Calculated properties

With r²SCAN, we obtain for the boron-fluorine pair (B(Mg)–F(O)) in magnesium oxide (charge +2, atom: F with 5 Mg at 2.08 to 2.20 Å, part of the defect) a F Bader charge q (ground state) of -0.92 e.